| Crystal | Space group | Case | Functional | Remark | Result |
|---|---|---|---|---|---|
| gas-phase dissociative electron attachment e⁻ + SiMe(NCO) → Si(NCO) + CH3⁻ | - | - | B2GP-PLYP-D3(BJ)//ωB97X-D3(BJ) | not checked against measurements | thermodynamic energy threshold E_thr at 0 K 3.09 eV |
| third intermediate in the aqueous cleavage of the Hf-N bond of Hf(NH2)3-NHHf(NH2)3 (a cluster model of a nitrogen-rich nitride of Hf) by H3PO4 | - | 3 further explicit waters, etchant at 1 mol/L, a path on which the metal first binds the new group; at this point: with the bond whole and a new group other than water on the metal | ωB97M-V/SMD//B3LYP-D4 | - | Wiberg bond index of the Hf–N bond to the leaving group 0.46; IAO partial charge of the central Hf 1.63 e; IAO charge q(N) of the leaving atom -0.96 e |
| isolated neutral Cr–Cr diatomic system | - | zero of energy at infinitely separated atoms, lowest electronic state obtained | scalar-relativistic Hartree-Fock | not checked against measurements | potential energy of interaction with the atoms 0.5 Å apart 1055.4 eV; potential energy of interaction with the atoms 0.6 Å apart 533.4 eV; potential energy of interaction with the atoms 0.7 Å apart 281.4 eV; potential energy of interaction with the atoms 0.8 Å apart 157.7 eV; potential energy of interaction with the atoms 0.9 Å apart 93.57 eV; potential energy of interaction with the atoms 1 Å apart 57.99 eV |
| gaseous AlH2(SMe) | - | name: dihydrido(methanethiolato)aluminium | ωB97M-V//ωB97X-D3(BJ) | - | Al 3p character of the excess-electron orbital in the relaxed anion 63 %; Al 3s character of the excess-electron orbital in the relaxed anion 15 %; S 3p character of the excess-electron orbital in the relaxed anion 9 %; H 1s character of the excess-electron orbital in the relaxed anion 7 %; contribution from outside the free atoms' occupied shells to the extra electron's orbital in the optimised anion 6 %; root-mean-square radius of the excess electron's orbital at the optimized anion geometry 2.2 Å |
| Zr5SiSb3 | No. 193 | cell and coordinates from the r²SCAN meta-GGA | r2SCAN + SOC | - | ρ₀λ product along a (constant mean free path approximation) 37.4 ×10⁻¹⁶ Ω m²; product of bulk resistivity and electron mean free path for current along c, with constant mean free path 21.0 ×10⁻¹⁶ Ω m²; resistivity-mean free path product ρλ in the constant-λ approximation (from the orientationally averaged conductivity) 29.7 ×10⁻¹⁶ Ω m² |
| molybdenum | No. 229 | complex of two aluminum atoms replacing two molybdenum atoms, supercell with 108 lattice sites | r2SCAN | not checked against measurements; may not be converged with the k-mesh; only an order of magnitude, with no vibrational entropy | log₁₀ K_pair at 100 °C (dilute-limit equilibrium ratio of pair concentration to the product of isolated-solute concentrations, all per host atom) 1.5; log₁₀ K_pair at 400 °C (dilute-limit equilibrium ratio of pair concentration to the product of isolated-solute concentrations, all per host atom) 1.3 |
| zinc-blende Si0.5Ge0.5 | - | substitutional Pt on the Si site, alloy with ordered site occupancy, spin-only moment 1 μ_B at charge state +1, 2 μ_B at charge state 0 | HSE06 + one-dimensional multiphonon theory | the same atoms are lower as another defect; the spin is unsure; from an extrapolated curve; other routes probably dominate; such values missed their lab check badly, and real capture can be far faster | σp(T = 300 K) for direct multiphonon capture of a hole at a defect of charge 0 9.7e-17 cm²; σp(T = 150 K) for direct multiphonon capture of a hole at a defect of charge 0 5.2e-18 cm²; σp(T = 450 K) for direct multiphonon capture of a hole at a defect of charge 0 3.6e-16 cm²; direct multiphonon rate coefficient for hole capture at T = 300 K into the defect with initial charge q = 0 1.7e-09 cm³/s; thermal activation energy of σp near 300 K, hole capture by the defect in charge state 0 0.10 eV |
| gas-phase fragmentation [NiO(OH)]⁺ → [NiO]⁺ + OH | - | - | ωB97M-V//ωB97X-D3(BJ) | not checked against measurements; a ground state's spin is unsure | reaction energy for dissociation at 0 K 1.91 eV |
| 3C-SiC crystal (F-43m) with 1.8×10²¹ arsenic atoms per cubic centimeter incorporated on 3.7% of its silicon sites | - | periodic dopants in charge state q = 0, undoped lattice parameters from r2SCAN, w/o SOC | TASK on r2SCAN geometries | not checked against measurements | rigid-band EF − E_CBM of the pure host at equal electron concentration 0.761 eV; D(EF) for rigid bands of the pure host at matched electron density 4e+21 per eV per cm³ |
| bare W(110) | - | reaction [CH3S]* + MoCl5 → Cl* + [CH3S]MoCl4* at a full inhibitor layer of methanethiol (bound by MeSH → CH3S* + ½ H2; 8.1 per nm²), 1.48 nm² cell, gas at 10 Pa | transition-state theory on rev-vdW-DF2//r2SCAN+rVV10 | not checked against measurements; a lower path may exist; each molecule is taken to wait as the bound ion; from a constrained structure, not a true saddle; the adsorbed precursor is ionized, so this holds only at about one per cell; with estimated vibrations | Arrhenius activation energy for reaction from the adsorbed state (400 °C) 2.72 eV; log10(k/s⁻¹) from the adsorbed state at 400 °C -9.0 |
| O on Te's site beside a vacancy of Te across the layer in free-standing monolayer 2H-MoTe2 | - | - | HSE06 | a charge is only barely stable; such values missed their lab check | transition level ε(2+/+) measured from the VBM -0.30 eV; transition level ε(2+/+) measured down from the CBM 1.87 eV; CTL (+2/+1) w.r.t. vacuum -5.52 eV; transition level ε(+/0) measured from the VBM 0.05 eV; donor ionization energy (+/0) 1.52 eV; CTL (+1/0) w.r.t. vacuum -5.17 eV |
| gaseous BHEt2⁺ | - | doublet, cation of: diethylborane | ωB97X-D3(BJ) | - | lowest Hirshfeld spin population on one ethyl ligand 0.32; highest Hirshfeld spin population on one ethyl ligand 0.48 |
| alpha-tin monoxide | - | substitutional vanadium on the Sn site | HSE06 | - | shortest V–O bond length, q = 0 1.98 Å; distance of the V atom from the lattice site, charge 0 0.50 Å |
| cleavage of the Si-N bond in Si(NH2)3-NH2 (a Si3N4 model cluster) by aqueous F⁻ | - | with 3 extra explicit water molecules and 1 M etchant, via an associative route | B3LYP-D4/C-PCM | this method missed its lab check; ωB97M-V's Si-N barriers are far below those from measured etch rates | Gibbs free energy at 25 °C of the upper point relative to the lower point (points taken from the ωB97M-V barrier) 83.3 kJ/mol |
| a-Al2O3 with a surface OH coverage of 7.2 per nm² | - | reaction O-H* + MoCl5 → O-MoCl4* + HCl at a full inhibitor layer of 1,2,4-triazole (bound by triazole + OH* → C2H2N3* + H2O; 2.7 per nm²), less one molecule per cell,, in-plane cell area 1.11 nm², pressure of the gas 10 Pa | transition-state theory on HSE06-D3(BJ)//r2SCAN+rVV10 | not checked against measurements; one patch of a glass that a learned potential made; the slab has a lower form; with estimated vibrations | Arrhenius activation energy for reaction from the adsorbed state (400 °C) 0.56 eV; log10(k/s⁻¹) from the adsorbed state at 400 °C 9.0; log10(k_−1/s⁻¹) for the reverse step at 400 °C 6.6; log10 of the reaction probability per impingement at T = 400 °C 0.0 |
| bare Ag(111) | - | ordered monolayer of the carboxylic acid C5H10O2 (R-COOH → RCOO* + ½ H2, R = butyl), 5.56 molecules per nm², 2 per cell | optB88-vdW on rev-vdW-DF2 geometries | this kind of calculation missed its lab check; such changes were mostly too negative; noisy by about 0.05 eV | work function change upon coating -0.29 eV |
| amorphous SiO2 with 4.1 Si-CH3 per nm² | - | intact adsorbed MeSO3H, coverage 0.69 per nm² | r2SCAN on r2SCAN+rVV10 geometries | one small patch, and a learned potential made the glass | vacuum level (VL) shift due to the adsorbate, referenced to the adsorbate-free surface 0.47 eV |
| gas-phase reaction Ti(NMe2)(OMe)3 → TiH(OMe)3 + MeN=CH2 | - | - | ωB97M(2)//PBE0-D3(BJ) | not checked against measurements | heat of reaction at 298 K (ΔH, negative if exothermic) 186.7 kJ/mol |
| β-Si3N4 | P63/m | Na on Si's site | r2SCAN | this charge state isn't settled | shortest Na–N bond length, q = -2 2.21 Å; distance of the Na atom from the lattice site, charge -2 2.01 Å; shortest Na–N bond length, q = -3 2.05 Å; distance of the Na atom from the lattice site, charge -3 0.14 Å |
| substrate-free HfO2 film with a thickness of 8 cation layers, cut parallel to the (110) plane of the polar Pca21 crystal | - | P ∥ c, 1 H2O(ads) per face, 36 Å² cell | r2SCAN+rVV10 | not checked against measurements | Δd_1,2/d_bulk (cation layers counted from the surface, average of both surfaces) -7.9 %; Δd_2,3/d_bulk (cation layers counted from the surface, average of both surfaces) 3.5 %; Δd_3,4/d_bulk (cation layers counted from the surface, average of both surfaces) -2.0 %; Δd_4,5/d_bulk (cation layers counted from the surface, average of both surfaces) 1.1 % |
| gaseous [BMe2(NH2)]2 | - | - | PBE0-D3(BJ) | - | B-C bond length (central atom to ligand) 1.600 Å; B-N bond length (central atom to ligand) 1.611 Å; IAO charge on the central B 0.31 e; Bader charge of the central B atom 2.05 e; separation of the two central atoms 2.248 Å |
| gas-phase reaction Si(OMe)3(StBu) → Si(OMe)3(SH) + Me2C=CH2 | - | - | r2SCAN-D4//PBE0-D3(BJ) | not checked against measurements | heat of reaction at 298 K (ΔH, negative if exothermic) 75.9 kJ/mol |
| amorphous Ga2O3 | - | O atom (bonded to 3 Ga; 3.58 Å from the defect) at an O vacancy (charge +2; the missing O was bonded to 3 Ga; nearest metals Ga at 1.7 Å, Ga at 2.0 Å, Ga at 2.0 Å, Ga at 3.0 Å and Ga at 3.5 Å) | HSE06 on r2SCAN geometries | such values missed their lab check; a learned potential made the glass; includes a lasting rearrangement of the glass | ¹⁷O QCC (C_Q) 4.49 MHz |
| gas-phase dissociative ionization e⁻ + ZrF4(NCMe) → ZrF3(NCMe) + F⁺ + 2 e⁻ | - | NCMe: acetonitrile | r2SCAN-D4//ωB97X-D3(BJ) | not checked against measurements | thermodynamic energy threshold E_thr at 0 K 24.19 eV |
| clean Ru(0001) surface | - | F atom (bonded to W, and to Ru of the surface; F-W 1.99 Å, F-surface Ru 2.25 Å; one of 3 alike) of intact adsorbed WF6, areal coverage of 0.99 per square nanometer | PBEsol ΔSCF on r2SCAN+rVV10 geometries | not checked against measurements | F 1s XPS chemical shift referenced to F bonded to W in the free WF6 molecule after addition of the adsorbate-free surface's work function -4.02 eV |
| zinc-blende silicon carbide | - | substitutional Pd on the Si site, charge state +2 | PBEsol | from a small supercell, whose images affect the defect strongly | isotropic on-site force constant of Pd 16.1 eV/Å² |
| amorphous In2O3 | - | O atom (bonded to 3 In; 3.32 Å from the defect) at an O vacancy holding one H (charge +1; as H on metal; the missing O was bonded to 3 In; nearest metals In at 1.6 Å, In at 2.2 Å, In at 2.4 Å, In at 3.1 Å and In at 3.8 Å) | r2SCAN | such values missed their lab check; a learned potential made the glass; includes a lasting rearrangement of the glass | ¹⁷O QCC (C_Q) 5.23 MHz; EFG asymmetry parameter η 0.58 |
| wurtzite gallium nitride | No. 186 | substitutional Nb on the Ga site, spin-polarized, total moment 1 μB at charge state +1 and 2 μB at charge state 0 | HISS | - | generalised configuration coordinate offset ΔQ between the +1 and 0 charge states 1.24 amu^½ Å; largest atomic displacement between the +1 and 0 charge states 0.11 Å |
| a-TiO2 with a surface OH coverage of 4.1 per nm² | - | reaction HfCpCl3 → Hf(C5H5)Cl2* + Cl* (HfCpCl3 = trichloro(cyclopentadienyl)hafnium), A = 1.46 nm² per cell | r2SCAN+rVV10 | one patch of a glass that a learned potential made; the product is barely a minimum | length of the new Hf-O bond in the product 2.14 Å; length of the new Cl-Ti bond in the product 2.36 Å |
| diamond cubic silicon | - | H interstitial, +1 charge state, excluding phonon scattering by free carriers | r2SCAN + T-matrix and Boltzmann transport | this method missed its lab check on dopants that give free carriers; rough, as an atom is too loosely held to be harmonic | lattice contribution to the thermal conductivity at 300 K with 1 × 10¹⁷ defects per cm³ 165 W/mK; lattice thermal conductivity κL (300 K, 1e18 defects/cm³) 164 W/mK; lattice thermal conductivity at 300 K for a defect concentration of 1 × 10¹⁹ cm⁻³ 156 W/mK; phonon thermal conductivity at 300 K and a defect density of 1 × 10²⁰ cm⁻³ 126 W/mK; lattice part of the thermal conductivity at 300 K with 1 × 10²¹ defects per cm³ 77.0 W/mK |
| molybdenum disilicide | No. 139 | isolated 1.13 nm thick (110) slab, slab of 5 atomic layers, ordered H adlayer (5.6 atoms/nm²) on the top surface | r2SCAN | not checked against measurements | [E(slab + n H) − E(slab) − (n/2) E(H2)]/n without ZPE -0.24 eV |
| monoclinic HfO2(001) on amorphous SiO2 | - | Si atom (bonded to 4 O at 1.61 to 1.64 Å; 0.6 Å into the amorphous SiO2 from the interface) in a stack | HSE06 | one small model of the interface | ground-state intrinsic atomic orbital charge q_IAO of Si 1.75 e |